Calculated properties

compound & symmetry & system & functional & remark & elastic strain energy [meV atom⁻¹] \\
\hline
HfTi$_2$Te$_6$ (hafnium titanium telluride) & P$\bar{3}$1m & -3% biaxial strain in the (0001) plane, other dimensions held & rVV10 & doubtful: two programs disagree under rVV10 & 16.60 \\